DFT results

When C<sub>9</sub>H<sub>8</sub>BrNO (P-1) (at 2 GPa) is calculated with r2SCAN+D3(BJ) (remark: without LO-TO splitting), the top zone-centre optical mode is 3233 cm⁻¹.